{"formula": "orthorhombic PdSnZr", "sg": "Pnma", "xc": "r2SCAN", "optical dielectric constant (real part, 633 nm)": 3.7, "ε″(633 nm)": 19}
{"formula": "orthorhombic Ba5Ga6O14", "sg": "Cmc21", "xc": "r2SCAN", "average Bader charge of Ba [e]": 1.59, "average Bader charge of Ga [e]": 1.89, "average Bader charge of O [e]": -1.38}
{"formula": "monoclinic Ag3SnSr2", "sg": "Cm", "xc": "r2SCAN", "volume-specific absorption cross-section σ_abs/V of a small sphere in H₂O (400–700 nm) [μm²/μm³]": 24, "volume-specific absorption cross-section σ_abs/V of a small sphere in H₂O (700–1350 nm) [μm²/μm³]": 5.3}
{"formula": "rhombohedral Cs2F12LiTi3", "sg": "R-3m", "xc": "r2SCAN+U", "n-type DOS effective mass [m_0]": 11, "effective density of states at the conduction band edge at 300 K [cm^-3]": 9.7e+20, "energy of the next same-spin conduction band above the lowest conduction band [eV]": 0.00, "opposite-spin CB edge relative to the overall CB minimum [eV]": 0.65, "hole effective mass [m_0]": 9.5, "m*_DOS,h [m_0]": 7.6}
{"formula": "CuPtAsS2", "sg": "Cmc21", "xc": "HSE06", "computed min. direct gap [eV]": 1.08, "bandgap calculated with spin–orbit coupling (SOC) [eV]": 0.42, "computed smallest direct gap including spin–orbit coupling (SOC) [eV]": 1.13}
{"formula": "Fr2LiTaTe4", "sg": "Fddd", "xc": "r2SCAN+rVV10", "average Bader charge of Fr [e]": 0.80, "average Bader charge of Li [e]": 0.87, "average Bader charge of Ta [e]": 1.43, "average Bader charge of Te [e]": -0.97}
{"formula": "orthorhombic Ba2MnScSe5", "sg": "Cmc21", "xc": "HSE06", "computed spin-resolved band gap (one channel) [eV]": 2.50}
{"formula": "tetragonal Au3CuGe4Y2", "sg": "P-4m2", "xc": "r2SCAN", "Y 4d partial density of states at the Fermi level per eV per Y atom": 0.47, "Cu 3d partial density of states at the Fermi level per eV per Cu atom": 0.10, "Au 5d partial density of states at the Fermi level per eV per Au atom": 0.11, "Ge 4s partial density of states at the Fermi level per eV per Ge atom": 0.071, "Ge 4p partial density of states at the Fermi level per eV per Ge atom": 0.30}
{"formula": "orthorhombic Cu2Se2SiTe2Zn", "sg": "Fmm2", "xc": "r2SCAN", "Pugh's ductility index (B/G)": 2.15, "longitudinal wave speed cL [km s⁻¹]": 4.28, "sound velocity vT (shear mode) [km s⁻¹]": 2.29, "average sound velocity [km s⁻¹]": 2.56, "Debye temperature θD [K]": 265, "theoretical minimum κL [W m-1 K-1]": 0.60}
{"formula": "monoclinic Ba2Bi3In2", "sg": "C2/m", "xc": "r2SCAN+rVV10", "Ba 5p PDOS per atom integrated over occupied states": 6.0, "band center ε_5p − EF of occupied Ba states [eV]": -14.21, "In 5s PDOS per atom integrated over occupied states": 1.4, "band center ε_5s − EF of occupied In states [eV]": -5.18, "In 5p PDOS per atom integrated over occupied states": 1.8, "Bi 6s PDOS per atom integrated over occupied states": 1.7}
{"formula": "tetragonal In4IrRh3", "sg": "P4/mmm", "xc": "r2SCAN", "V/N [Å³/atom]": 16.5}
{"formula": "triclinic AsLiNpO6", "sg": "P-1", "xc": "HSE06", "computed E_gap [eV]": 3.80}